Computed values

## CaLaPdCu (space group Pm)
AM05 results
electronic density of states near the Fermi level (within about 0.4 eV): 0.689 states/eV per atom

## cubic Zr3V3C (space group Fd-3m), B_C, 1/4 substitution
HSE06 hybrid DFT results
substitution energy E_sub: 1.19 eV

## rhombohedral KLiTlSb(11-20) surface (space group R3m), 7.1 Å slab
GGA-PBEsol results
ionisation energy: 3.45 eV

## Zr6CoIn2 (space group P-62m)
PET-OMat-S (machine-learned potential) results
V/N: 21.6 Å3/atom